Simulation summary

| Crystal | Symmetry | System | Theory | E_f [eV] |
|---|---|---|---|---|
| ZrMoN2 | P-6m2 | neutral vacant nitrogen site (Va_N), 36-atom simulation cell, with respect to the elemental phases | PBEsol | 3.16 |